Calculated properties

With HSE06 on r2SCAN geometries, we obtain for a Ga atom (bonded to 4 O; 3.87 Å from the defect) at an O vacancy with one H 2.1 Å away (charge -1; as H on metal; the missing O was bonded to 1 Ga and 2 Zn; the metals nearest to the vacant site are Zn at 1.4 Å, Ga at 1.6 Å, Zn at 2.8 Å, Zn at 3.4 Å and Zn at 3.6 Å) in amorphous InGaZnO4 (remark: such values missed their lab check; a learned potential made the glass; metals trap two of the electrons, and in HSE06 such forms are almost never as stable as charge +1) a quadrupole coupling C_Q of ⁷¹Ga of -12.8 MHz. Calculations on a Ga atom (bonded to 4 O; 2.59 Å from the defect) at an O vacancy (charge 0; the missing O was bonded to 3 Ga; nearest metals Ga at 1.4 Å, Ga at 1.6 Å, Ga at 2.6 Å, Ga at 3.3 Å and Ga at 3.3 Å) in amorphous Ga-Zn oxide (Ga:Zn = 5:1) with LAK on r2SCAN geometries (remark: such values missed their lab check; a learned potential made the glass; includes a lasting rearrangement of the glass) yield a quadrupole coupling C_Q of ⁷¹Ga of 19.9 MHz. With DFT-r2SCAN, we obtain for a Ga atom (bonded to 4 O at 1.82 to 1.87 Å) (the lower in coupling of 2 such) in amorphous mixed oxide of indium, gallium and zinc in the atomic proportions 2:3:1 (pristine structure from quench run 5) (remark: such values missed their lab check; a learned potential made the glass) a quadrupole coupling C_Q of ⁷¹Ga of -11.0 MHz and a field-gradient asymmetry η of 0.80. With HSE06 on r2SCAN geometries, we obtain for a Ga atom (bonded to 4 O; 2.95 Å from the defect) at an O vacancy (charge +2; the missing O was bonded to 1 In and 2 Ga; nearest metals Ga at 1.7 Å, In at 2.4 Å, Ga at 2.9 Å, Ga at 3.0 Å and In at 3.4 Å) in amorphous mixed oxide of indium, gallium and zinc in the atomic proportions 3:2:1 (remark: such values missed their lab check; a learned potential made the glass; includes a lasting rearrangement of the glass) a quadrupole coupling C_Q of ⁷¹Ga of 20.1 MHz. With HSE06 on r2SCAN geometries, we obtain for a Ga atom (bonded to 5 O; to 4 O without the defect; 3.44 Å from the defect) at interstitial H (charge -1; as H on metal; nearest metals Ga at 1.5 Å, Ga at 2.5 Å, Ga at 2.8 Å, Ga at 3.0 Å and Ga at 3.2 Å) in amorphous Ga2O3 (remark: such values missed their lab check; a learned potential made the glass; usually not the lowest form at this charge; includes a lasting rearrangement of the glass) a quadrupole coupling C_Q of ⁷¹Ga of 18.1 MHz. With DFT-r2SCAN, we obtain for a Ga atom (with a share of the trapped electrons; neighbours O at 1.90, 1.94 and 1.97 Å; nearest metal Zn at 2.40 Å; 1.92 Å from the defect) at an O vacancy holding one H (charge -1; as H on metal; the missing O was bonded to 2 Ga and 1 Zn; nearest metals Zn at 1.8 Å, Ga at 1.9 Å, Ga at 2.1 Å, Zn at 2.7 Å and Ga at 3.4 Å) in amorphous Ga-Zn-O with Ga:Zn = 1:2 (remark: such values missed their lab check; a learned potential made the glass; metals trap two of the electrons, and in HSE06 such forms are almost never as stable as charge +1) a quadrupole coupling C_Q of ⁷¹Ga of -27.4 MHz and a field-gradient asymmetry η of 0.26. With DFT-r2SCAN, we obtain for a Ga atom (bonded to 4 O at 1.84 to 1.89 Å) (the lower in coupling of 2 such) in amorphous In-Ga-O with In:Ga = 1:2 (pristine structure from quench run 4) (remark: such values missed their lab check; a learned potential made the glass) a quadrupole coupling C_Q of ⁷¹Ga of -8.1 MHz and a field-gradient asymmetry η of 0.85. With DFT-r2SCAN, we obtain for a Ga atom (bonded to 4 O at 1.86 to 1.92 Å) in amorphous In-Ga-O with In:Ga = 1:5 (pristine structure from quench run 8) (remark: such values missed their lab check; a learned potential made the glass) a quadrupole coupling C_Q of ⁷¹Ga of -11.6 MHz and a field-gradient asymmetry η of 0.53. With HSE06 on r2SCAN geometries, we obtain for a Ga atom (bonded to 4 O; 1.83 Å from the defect) at an O vacancy (charge +2; the missing O was bonded to 3 Ga; nearest metals Ga at 1.8 Å, Ga at 1.8 Å, Ga at 2.3 Å, Zn at 3.3 Å and Zn at 3.4 Å) in amorphous Ga-Zn-O with Ga:Zn = 1:1 (remark: such values missed their lab check; a learned potential made the glass; includes a lasting rearrangement of the glass) a quadrupole coupling C_Q of ⁷¹Ga of 22.0 MHz. With LAK on r2SCAN geometries, we obtain for a Ga atom (bonded to 5 O; 1.85 Å from the defect) at an O vacancy (charge 0; the missing O was bonded to 2 In and 2 Ga; nearest metals In at 1.8 Å, Ga at 1.8 Å, In at 2.1 Å, Ga at 2.3 Å and Ga at 3.7 Å) in amorphous In-Ga-O with In:Ga = 2:1 (remark: such values missed their lab check; a learned potential made the glass) a quadrupole coupling C_Q of ⁷¹Ga of 13.8 MHz. With HSE06 on r2SCAN geometries, we obtain for a Ga atom (bonded to 5 O; 3.85 Å from the defect) at an O vacancy holding two H (charge 0; as two H on metals; the missing O was bonded to 4 In; nearest metals In at 2.1 Å, In at 2.2 Å, In at 2.4 Å, In at 2.6 Å and In at 3.8 Å) in amorphous In-Ga-Zn oxide (In:Ga:Zn = 3:1:1) (remark: such values missed their lab check; a learned potential made the glass; the structure isn't a minimum in HSE06) a quadrupole coupling C_Q of ⁷¹Ga of -17.8 MHz. With HSE06 on r2SCAN geometries, we obtain for a Ga atom (bonded to 4 O; 2.88 Å from the defect) at an O vacancy (charge +2; the missing O was bonded to 1 Ga and 3 Zn; nearest metals Zn at 2.1 Å, Zn at 2.3 Å, Ga at 2.9 Å, Zn at 2.9 Å and Zn at 3.4 Å) in amorphous mixed oxide of indium, gallium and zinc in the atomic proportions 1:1:2 (remark: such values missed their lab check; a learned potential made the glass) a quadrupole coupling C_Q of ⁷¹Ga of 31.8 MHz. With HSE06 on r2SCAN geometries, we obtain for a Ga atom (bonded to 4 O at 1.81 to 1.89 Å) (the highest in coupling of 4 such) in amorphous In-Ga-Zn oxide (In:Ga:Zn = 1:4:1) (defect-free, quenched sample 3) (remark: such values missed their lab check; a learned potential made the glass) a quadrupole coupling C_Q of ⁷¹Ga of 23.5 MHz. With HSE06 on r2SCAN geometries, we obtain for a Ga atom (bonded to 4 O at 1.83 to 1.93 Å) in amorphous In-Ga-O with In:Ga = 3:1 (pristine structure from quench run 7) (remark: such values missed their lab check; a learned potential made the glass; the sign means little, as η is near 1) a quadrupole coupling C_Q of ⁷¹Ga of -17.9 MHz. Calculations on a Ga atom (bonded to 4 O; 3.95 Å from the defect) at interstitial H (charge -1; as H on metal; nearest metals Ga at 1.7 Å, Ga at 1.8 Å, Zn at 2.7 Å, Zn at 3.0 Å and Ga at 3.1 Å) in amorphous Ga-Zn-O with Ga:Zn = 2:1 with HSE06 on r2SCAN geometries (remark: such values missed their lab check; a learned potential made the glass; usually not the lowest form at this charge) yield a quadrupole coupling C_Q of ⁷¹Ga of -26.4 MHz. Calculations on a Ga atom (bonded to 4 O; 3.22 Å from the defect) at an O vacancy (charge 0; the missing O was bonded to 4 Zn; nearest metals Zn at 1.6 Å, Zn at 1.7 Å, Zn at 1.9 Å, Zn at 2.4 Å and Zn at 3.1 Å) in amorphous Ga-Zn oxide (Ga:Zn = 1:5) with HSE06 on r2SCAN geometries (remark: such values missed their lab check; a learned potential made the glass) yield a quadrupole coupling C_Q of ⁷¹Ga of 11.7 MHz.